Computed values

MoV (Cmmm, No. 65) / LAK / DOS within ~0.2 eV of E<sub>F</sub>: 0.946 states/eV per atom / average Fermi velocity: 4.797 10⁵ m/s
Cu3Ni (I4/mmm) / PBEsol / DOS within ~0.2 eV of E<sub>F</sub>: 0.463 states/eV per atom / average Fermi velocity: 5.409 10⁵ m/s / isotropically averaged Drude plasma energy: 6.175 eV / intraband plasma energy for polarisation parallel to the basal plane: 6.010 eV / ħω_p,c: 6.491 eV / ρ × λ (directional average): 8.084 10⁻¹⁶ Ω m²